Computed values

We ran DFT (r2SCAN) on Ta at an interstitial site (Taᵢ) in CoSi₂ (space group Fm3̄m) and found that its net Bader charge of tantalum is 1.10 e, its Ta magnetic moment is 0.0 μB, its Ω_rel is 17.2 Å^3, its closest Ta-Si contact is 2.52 angstrom and its closest Ta-Co contact is 2.63 angstrom.
When the reaction MoO2Cl2 → MoO2Cl* + Cl* on bare Ir(111) (1.02 nm² cell, gas at 10 Pa) is calculated with transition-state theory on optB88-vdW//r2SCAN+rVV10 (remark: r2SCAN+rVV10 missed its lab check on sticking probabilities; a higher saddle may lie on the way; the adsorbed molecule has a nearly broken bond; the product can fall back, so it assumes a further step that takes 1 s), the log10 of the net turnover frequency in s⁻¹ at 150 °C, neglecting competing reactions is 2.3, the log10 of the net turnover frequency in s⁻¹ at 250 °C, neglecting competing reactions is 1.9, the log10 of the net turnover frequency in s⁻¹ at 350 °C, neglecting competing reactions is 1.2 and the log10 of the net turnover frequency in s⁻¹ at 450 °C, neglecting competing reactions is -0.7.
When CH₃ adsorbed on Ru(0001) with a precoverage of 13.8 CH nm⁻² (1.02 nm² cell) is calculated with rev-vdW-DF2, the shortest C-Ru distance (adsorbate C, surface Ru) is 2.23 angstrom and the r_max(C–H), adsorbate-internal bonds is 1.10 angstrom.
When the elementary step ScCl* + H* ⟶ Sc* + HCl* on Al/Sc-terminated Al₃Sc(111) is calculated with RPBE//rev-vdW-DF2 (remark: this method puts whole depositions too far uphill), the ΔEr (each adsorbed species calculated separately) is 2.67 eV.
When Au₆Ga₃Sr₂ (space group R3̄c) (r2SCAN structure) is calculated with DFT (PBEsol), the areal ballistic conductance for transport normal to the (0001) plane is 0.286 ×10¹⁵ S/m², the areal ballistic conductance for transport normal to the (101̄0) plane is 0.311 ×10¹⁵ S/m², the areal ballistic conductance for transport normal to the (112̄0) plane is 0.312 ×10¹⁵ S/m² and the areal ballistic conductance for transport normal to the (101̄1) plane is 0.315 ×10¹⁵ S/m².
We ran ωB97M-V//ωB97X-D3(BJ) on the gas-phase dissociation MoF5(NHtBu) → MoF4(NHtBu) + F (remark: not checked against measurements) and found that its BDE(0 K) is 3.07 eV.
When the reaction Mo(PhEt)2* → Mo(PhEt)* + PhEt* on Mo(110) (PhEt: ethylbenzene) is calculated with r2SCAN+rVV10//rev-vdW-DF2 (remark: the same calculation in rev-vdW-DF2 missed its lab check; the path may rise further; only an estimate, as no saddle converged), the activation barrier relative to the adsorbed reactant is 1.04 eV and the TS energy vs. gas-phase reactant is -1.48 eV.
When an In atom (with a share of the trapped electrons; neighbours O at 2.07, 2.22, 2.32, 2.58 and 2.60 Å; nearest metal Ga at 2.69 Å; 1.82 Å from the defect) at an O vacancy (charge 0; the missing O was bonded to 2 In and 1 Ga; nearest metals Ga at 1.2 Å, In at 1.8 Å, In at 2.6 Å, Ga at 3.3 Å and Zn at 3.6 Å) in InGaZnO₄ in a low-density amorphous state at 5.53 g/cm³ is calculated with HSE06 ΔSCF on r2SCAN geometries (remark: not checked against measurements; a learned potential made the glass), the In 3d core-level shift (CLS) from the mean In binding energy in the pristine film is -0.54 eV.
When Al(CH₃)₂Cl on the mixed aluminum/rhodium-terminated RhAl (110) surface is calculated with detailed balance with unit sticking on r2SCAN+rVV10//rev-vdW-DF2 (remark: the same calculation in rev-vdW-DF2 missed its lab check on binding energies), the log10 of the desorption rate constant in s⁻¹ at 200 °C is -0.9, the log10 of the desorption rate constant in s⁻¹ at 300 °C is 2.4 and the log10 of the desorption rate constant in s⁻¹ at 400 °C is 4.6.
We ran DFT (r2SCAN) on monoclinic (P21/c) Hf0.5Zr0.5O2 with In on 12.5% of the cation sites and Ta on 12.5% of the cation sites (stress-free, one quasi-random Hf12Zr12In4Ta4O64 cell) (remark: not checked against measurements) and found that its direction-averaged optical permittivity is 4.76.
When Zr on Si's site in β-Si3N4 (space group P63/m) is calculated with DD-RSH-CAM, the emission FWHM at 300 K for hole capture in charge state -1 is 0.70 eV.
We ran a collision-limit estimate on ωB97M-V//PBE0-D3(BJ) on the gas-phase reaction Hf(iBu)4 → Hf(iBu)3 + iBu (remark: not checked against measurements) and found that its upper bound on log10(k∞/s⁻¹) at 200 °C is -16.2, its upper bound on log10(k∞/s⁻¹) at 300 °C is -9.7 and its upper bound on log10(k∞/s⁻¹) at 400 °C is -5.1.
When a Ga atom (neighbours O at 1.82, 1.84, 1.85 and 1.90 Å; nearest metal Zn at 3.17 Å; 4.66 Å from the defect) at an O vacancy (charge +1; the missing O was bonded to 2 Ga and 1 Zn; nearest metals Zn at 1.8 Å, Ga at 1.8 Å, Ga at 2.9 Å, Ga at 3.2 Å and Ga at 3.2 Å) in amorphous In-Ga-Zn-O (In:Ga:Zn = 1:2:1) is calculated with LAK on r2SCAN geometries (remark: a learned potential made the glass; this form is never the stable one in HSE06), the atomic s spin population ρs in the PAW sphere is 0.002 electrons, the p-orbital spin population in the atom's PAW sphere is 0.002 electrons and the local d spin magnetization in the PAW sphere is 0.001 electrons.
When C6H6 adsorbed on amorphous HfO2 with 6.7 OH per nm² (1.19 nm² cell) is calculated with transition-state theory on ωB97M-V//r2SCAN+rVV10 (remark: not checked against measurements; one patch of a glass that a learned potential made), the activation energy of non-dissociative desorption at 250 °C (Arrhenius) is 0.66 eV, the log10 of the first-order rate constant for molecular desorption in s⁻¹ at 150 °C is 7.2, the log10 of the first-order rate constant for molecular desorption in s⁻¹ at 250 °C is 8.8, the log10 of the first-order rate constant for molecular desorption in s⁻¹ at 350 °C is 9.8 and the log10 of the first-order rate constant for molecular desorption in s⁻¹ at 450 °C is 10.5.
We ran r2SCAN+rVV10 on a free-standing (010) film of 6 cation layers cut from monoclinic (P21/c) ZrO2 (with 1 NH3 taken up on each face per 27 Å² cell) (remark: not checked against measurements; sensitive to the arrangement of H; the k-mesh can miss a band edge) and found that its ionisation energy (mean of both faces) is 6.23 eV, its Eea averaged over the two sides is 2.34 eV and its computed band-gap energy (counting any surface states) is 3.89 eV.
We ran ωB97M-V/SMD//B3LYP-D4 on the aqueous cleavage of the Si-N bond of Si(OH)3-NH2 (a cluster model of silicon nitride) by acid hydrolysis with H3O⁺ (no further explicit waters, etchant at 1 mol/L, associative path) (remark: this method missed its lab check; with so few waters the separated reactants lie too high, so the etchant seems too reactive) and found that its Gibbs energy change ΔG for forming the prereaction complex from the separated reactants at 25 °C is -65.3 kJ mol⁻¹, its ΔG‡(TS1) vs. separated reactants (Si–O formation, 25 °C) is -62.7 kJ mol⁻¹, its ΔGIM relative to the sum of the isolated reactants (adduct intermediate, T = 25 °C) is -64.2 kJ mol⁻¹, its free energy of the second transition state (Si–N bond breaking and hydrogen transfer) with respect to the isolated reactants at 25 °C is 4.0 kJ mol⁻¹ and its G(product complex) − G(separated reactants) at 25 °C is -133.8 kJ mol⁻¹.
When a single Cu adatom on α-cristobalite SiO2(101) with 4.9 NH2 per nm² (unreacted with the surface) is calculated with r2SCAN+rVV10 (remark: this method missed its lab check; the surface is metastable, as it has a lower form), the −E_ads, relative to the free atom (positive for stable adsorption) is 1.07 eV.
When a substrate-free layer, 1.11 nm thick, parallel to the (0001) plane of MoP (space group P6̄m2) (7 atomic layers, both faces Mo-terminated, with 5.5 N atoms/nm² adsorbed in an ordered layer on the top face, 300 K, current along [1-100]) is calculated with RPBE on rescaled r2SCAN geometries (remark: not checked against measurements), the ballistic conductance per unit width at E − EF = -0.2 eV is 7.78 G₀/nm, the ballistic conductance per unit width at E − EF = -0.1 eV is 7.85 G₀/nm, the ballistic conductance per unit width at E − EF = +0.1 eV is 6.92 G₀/nm and the ballistic conductance per unit width at E − EF = +0.2 eV is 6.02 G₀/nm.
When a Ga atom (bonded to 5 O at 1.85 to 2.06 Å) in amorphous In-Ga-Zn-O (In:Ga:Zn = 3:1:2) (defect-free, quenched sample 7) is calculated with LAK on r2SCAN geometries (remark: such values missed their lab check; a learned potential made the glass), the ⁷¹Ga C_Q is -11.2 MHz.
When gaseous TaCl4(acac) (name: (acetylacetonato)tetrachlorotantalum) is calculated with r2SCAN-D4//ωB97X-D3(BJ) (remark: not checked against measurements), the ionization energy without geometry relaxation is 9.23 eV, the adiabatic ionisation potential (AIP) is 8.84 eV, the electron affinity at the fixed neutral geometry is 2.04 eV, the adiabatic electron affinity EA_ad is 2.38 eV and the vertical detachment energy of the anion is 2.65 eV.
When an adsorbed gold cluster of 6 atoms on clean TiC(100) (lowest form found, unreacted with the surface) is calculated with DFT (PBEsol) (remark: the same calculation in r2SCAN+rVV10 missed its lab check), the Eb = [n E_adatom/slab − E_cluster/slab − (n − 1) E_slab]/n is 0.78 eV, the energy required to detach a single atom from the cluster onto the bare surface as an isolated adatom is 1.03 eV, the energy per atom relative to the bulk metal is 0.51 eV, the average binding energy per atom of the supported cluster, free-atom reference (positive = bound) is 3.22 eV, the fragmentation energy into adsorbed clusters of 4 and 2 atoms is 1.33 eV and the fragmentation energy into adsorbed clusters of 3 and 3 atoms is 0.81 eV.
We ran PBEsol on r2SCAN+rVV10 geometries on a Pbcn Hf₀.₅Zr₀.₅O₂ (111) slab in vacuum (3 cation layers) (indexed on a 4.9 × 5.7 × 5.2 Å cell, Hf and Zr in alternate planes, bare) (remark: not checked against measurements) and found that its parent-crystal ΔE vs. bulk monoclinic (P21/c) is 146.2 meV per cation.
We ran hybrid DFT (HSE06) on SrPd5 (space group P6/mmm) (r2SCAN structure) and found that its ⟨vF⟩ is 5.72 ×10⁵ m/s.
When the reaction CH3CHCH3* → CH3CHCH2* + H* on Si-terminated C54-TiSi2(111) is calculated with harmonic transition-state theory on r2SCAN+rVV10//rev-vdW-DF2 (remark: the same calculation in rev-vdW-DF2 missed its lab check on barriers), the base-10 logarithm of the forward reaction rate constant in s⁻¹ at 200 °C is -1.5, the base-10 logarithm of the forward reaction rate constant in s⁻¹ at 300 °C is 0.9, the base-10 logarithm of the forward reaction rate constant in s⁻¹ at 400 °C is 2.6 and the log10 of the reverse rate constant in s⁻¹ at 300 °C, per site at unit coverages is 4.6.
We ran LAK on r2SCAN geometries on an O atom (bonded to 1 In and 2 Ga; 3.72 Å from the defect) at an O vacancy (charge +2; the missing O was bonded to 2 In and 1 Ga; nearest metals In at 2.0 Å, In at 2.4 Å, Ga at 2.6 Å, Ga at 3.0 Å and Ga at 3.4 Å) in amorphous In-Ga-Zn-O (In:Ga:Zn = 3:2:1) (remark: such values missed their lab check; a learned potential made the glass) and found that its NQCC C_Q for ¹⁷O is 4.57 MHz.
When the reaction iPr-dad* → 2 CH3CH(CH3)NCH* on Al/Co-terminated CoAl(110) (iPr-dad: 1,4-diisopropyl-1,4-diazabutadiene) is calculated with r2SCAN+rVV10//rev-vdW-DF2 (remark: the same calculation in rev-vdW-DF2 missed its lab check; the slab's lower magnetic state isn't used), the activation barrier relative to the adsorbed reactant is 0.28 eV and the TS energy vs. gas-phase reactant is -3.30 eV.
When the aqueous conversion of [MoCl(OH)4(H2O)]⁻ (distorted octahedral, triplet) to [MoCl(OH)4]⁻ (trigonal bipyramidal, triplet) (balanced by liquid water) is calculated with r2SCAN-D4/SMD//B3LYP-D4 with no outer waters (remark: not checked against measurements), the standard-state Gibbs free energy change (25 °C) is -10.9 kJ mol⁻¹.
We ran LAK on r2SCAN geometries on an O atom (bonded to 2 In and 1 Ga; 3.84 Å from the defect) at an O vacancy holding one H (charge +1; as H on metal; the missing O was bonded to 3 In; nearest metals In at 2.1 Å, In at 2.1 Å, In at 2.1 Å, Ga at 3.5 Å and In at 3.8 Å) in amorphous In-Ga-Zn-O (In:Ga:Zn = 3:1:1) (remark: such values missed their lab check; a learned potential made the glass) and found that its NQCC C_Q for ¹⁷O is 4.81 MHz.
When gaseous FeF⁻ (quintet, anion of: iron monofluoride) is calculated with ωB97X-D3(BJ), the r(Fe-F) is 1.849 angstrom.
When a pair of neutral Ge and Pt atoms in vacuum (lowest electronic state found, head-on collision, by centre-of-mass energy) is calculated with scalar-relativistic Hartree-Fock (remark: not checked against measurements; lacks spin-orbit coupling, which matters here), the minimum approach distance at an energy of 1 eV is 1.848 angstrom, the minimum approach distance at an energy of 3 eV is 1.757 angstrom, the minimum approach distance at an energy of 10 eV is 1.594 angstrom, the minimum approach distance at an energy of 30 eV is 1.396 angstrom, the minimum approach distance at an energy of 100 eV is 1.148 angstrom and the minimum approach distance at an energy of 300 eV is 0.910 angstrom.
We ran optB88-vdW//rev-vdW-DF2 on OH* + * → H* + O* on Co(0001), with * a surface site (remark: not checked against measurements) and found that its ΔEr (each adsorbed species calculated separately) is -0.29 eV.
We ran PBEsol ΔSCF on HSE06 geometries on a Si atom (bonded to 2 N at 1.63 to 1.76 Å and 2 O at 1.67 to 1.68 Å; 1.6 Å from the defect's centre; 2.8 Å into the amorphous Si4O5N2 from the interface) at an N dangling bond (backed by two Si) (charge -1; 3.8 Å into the amorphous Si4O5N2 from the interface) in a stack of Si₄O₅N₂/Si(001) (remark: atoms' shifts narrowly missed their lab check; one small model of the interface; the frozen core made Si's shifts 12% too large in test molecules; includes this model's interface dipole) and found that its ΔBE(Si 2p) vs. the interior mean of defect-free Si is 1.21 eV, its Si 2p core-level shift in the initial-state approximation, relative to the average for atoms inside the silicon in the absence of the defect is -0.44 eV and its ΔBE(Si 2p), final-state term, w.r.t. mean line inside defect-free Si is 1.65 eV.